Simulation summary

| Compound | Theory | Remark | Result |
|---|---|---|---|
| F-43m BAs(110) deposited on Fm-3m CsH(100) | r2SCAN+rVV10 | - | ideal work of separation (W_sep) 0.210 J/m2; minimum interfacial distance 3.73 Å; dipole potential step across the interface 1.20 eV |
| F-43m GaAs(110) deposited on R-3m Sr2NBr(10-14) | r2SCAN+rVV10 | - | ideal work of separation (W_sep) 0.716 J/m2; minimum interfacial distance 1.89 Å; dipole potential step across the interface 1.98 eV |
| Fm-3m HfN(100) deposited on I4/mmm Cs2HgO2(001), fit 2 | r2SCAN+rVV10 | this method failed a lab check: work of separation | ideal work of separation (W_sep) 1.95 J/m2 |
| C2/c Cu6Sn5(001) deposited on I4/mmm Ca2ZnN2(001) | r2SCAN+rVV10 | this method failed a lab check: work of separation | ideal work of separation (W_sep) 1.21 J/m2 |